DFT results

## C12H14Cu3N16O6 (P-1)
r2SCAN+rVV10 results
opposite-spin valence band edge below the VBM: 0.18 eV
opposite-spin conduction band edge above the CBM: 1.20 eV

## C₃₀H₂₆CuN₄O₄ (P1̄)
r2SCAN+rVV10 results
average volume per atom: 9.5 Å³/atom

## CaMg₁₀Ag₂ (Fmmm)
r2SCAN results
shear modulus: 21.3 GPa
modulus of elasticity: 54.9 GPa
lateral contraction ratio ν: 0.29
D_calc: 2.82 g/cm^3
bulk modulus B: 43.2 GPa
elastic anisotropy (universal index): 0.68

## Ba₃YIrO₆ (R3̄c)
r2SCAN results
ab-plane effective electron mass: 6.0 m_e
me*[001]: 0.46 m_e

## SrCuVO₄(OH) (P2₁2₁2₁)
HSE06 results
largest magnitude of the magnetisation integrated over one Cu-centred atomic sphere: 0.76 μB

## calcium hexafluorozirconate (Cmme)
r2SCAN results
average Bader volume per Ca atom: 12.0 Å3
average Bader volume per Zr atom: 9.2 Å3
average Bader volume per F atom: 13.5 Å3

## K2CaCuCl5 (Cmc21)
r2SCAN+rVV10 results
ΔE(VB1–VB2): 0.00 eV

## Y₂PdGa₆ (Fm3̄m)
r2SCAN results
N(EF): 0.24 per eV per atom

## LaAu₄Ge₂ (Cmmm)
r2SCAN results
interband imaginary permittivity ε″ at 3 eV: 13
interband imaginary permittivity ε″ at 5 eV: 6.5

## La6SiBi2Te3 (C2/m)
r2SCAN+rVV10 results
maximum ρλ over the transport axes: 33.2 ×10⁻¹⁶ Ω m²

## Na₃Pu₃SnSe₈ (R3̄m)
r2SCAN+rVV10 results
maximum ρλ over the transport axes: 721 ×10⁻¹⁶ Ω m²
spin polarisation of the current: -35 %

## ZrNb₅ (Cmmm)
r2SCAN results
maximum ρλ over the transport axes: 6.54 ×10⁻¹⁶ Ω m²

## Ca3IrGa3Ge2 (P-62m)
r2SCAN results
Bader partial charge averaged over Ca sites: 1.34 e
Bader partial charge averaged over Ir sites: -1.56 e
Bader partial charge averaged over Ga sites: 0.07 e
Bader partial charge averaged over Ge sites: -1.34 e

## BiNi₂InO₆ (R3)
HSE06 results
calculated minimum direct energy gap: 1.61 eV
calculated Eg^SOC: 1.47 eV

## KGdCoO3 (Cmcm)
r2SCAN+U shifted to the HSE06 gap results
n(0): 1.86
optical dielectric constant: 3.47
real refractive index (589 nm): 1.93
birefringence Δn at long wavelengths: 0.150
Δn at 589 nm: 0.214
E_onset (direct absorption, α = 1/μm): 2.40 eV

## YCu₂Ga (P6₃/mmc)
r2SCAN results
real part of the dielectric function at 633 nm: 3.9
imaginary part of the dielectric function at 633 nm: 12

## C₆H₃₈B₂MgN₁₈ (R3̄)
r2SCAN+rVV10 results
ΔE(VB1–VB2): 0.11 eV

## Te₁₇Se₁₂ (P1)
r2SCAN+rVV10 results
convex hull distance ΔE_hull: 124 meV/atom
crystal binding energy relative to isolated atoms: 2.48 eV per atom
D_calc: 5.14 g/cm^3
DFT+SOC formation energy: 0.105 eV per atom

## SrIr₂Zn₃ (P6/mmm)
r2SCAN results
formation enthalpy: -0.38 eV per atom

## LiGd2OsO6 (P21/c)
r2SCAN results
magnitude of ms(Gd) with SOC: 6.82 μB
magnitude of ms(Os) with SOC: 1.29 μB

## Li₂MgNpS₄ (P2/m)
r2SCAN results
effective hole mass parallel to b: 0.87 m_e
effective mass of holes at 16° to the a-axis: 33 m_e
hole mass 16° off the ab-plane normal: 42 m_e

## Er₂Zn(SO₄)₂(TeO₃)₂ (P1̄)
r2SCAN results
per-atom electron population of the occupied Te(5p) states: 1.9
mean energy of the filled tellurium 5p states measured from the valence band edge: -3.89 eV
per-atom electron population of the occupied S(3p) states: 1.2
mean energy of the filled sulfur 3p states measured from the valence band edge: -6.64 eV
per-atom electron population of the occupied O(2p) states: 4.9
mean energy of the filled oxygen 2p states measured from the valence band edge: -2.90 eV

## C₂₀H₁₀F₁₀ (P1̄)
r2SCAN+rVV10 results
hole effective mass at 10° from the b axis: 0.98 m_e
hole mass 11° off the ab-plane normal: 5.6 m_e

## Cs₂SrU₃S₈ (R3m)
r2SCAN+rVV10 shifted to the HSE06 gap results
calculated optical absorption onset relative to Eg: 0.34 eV
E_onset (direct absorption, α = 10/μm): 2.72 eV
direct absorption coefficient at 589 nm: 0.00 per μm
ideal solar conversion efficiency of a 0.5 micron thick PV cell without phonon-assisted absorption: 8.2 %

## La6Ge2PSe3 (C2/m)
r2SCAN+rVV10 results
colour parameter L*: 60
color coordinate a*: 1
yellowness (b*): -6
C*ab: 6

## K₃Bi₃SnS₈ (R3̄m)
r2SCAN+rVV10 results
Vzz at the K nucleus: -1.99 ×10²¹ V/m²
quadrupole asymmetry parameter for potassium: 0.03
K quadrupolar coupling constant CQ (absolute value): 2.91 MHz
K NQR frequency ν_NQR (highest line): 1.45 MHz
Vzz at the Bi nucleus: 3.62 ×10²¹ V/m²
quadrupole asymmetry parameter for bismuth: 0.67

## Sn4GeTe4Se (R3m)
r2SCAN shifted to the HSE06 gap+SOC results
ordinary refractive index at 589 nm: 4.98
real part of the refractive index for E ∥ c at 589 nm: 5.58

## Ti₅Sn₂N₃ (R3̄m)
r2SCAN results
real part of the dielectric function at 633 nm: -2.8
imaginary part of the dielectric function at 633 nm: 19

## Tl₃La₃US₈ (R3̄m)
r2SCAN+rVV10 results
ab-plane effective electron mass: 18 m_e
me*[001]: 49 m_e

## AgZnIn (P4/nmm)
r2SCAN results
N(EF): 0.23 per eV per atom

## HfPd₂Pt (I4/mmm)
r2SCAN results
calculated Eg^SOC: 0.00 eV

## KCa₂YBr₈ (P2/m)
r2SCAN+rVV10 results
nearest-neighbour bond length d(Y–Br): 2.77 Å
nearest-neighbour bond length d(Ca–Br): 2.84 Å
nearest-neighbour bond length d(K–Br): 3.08 Å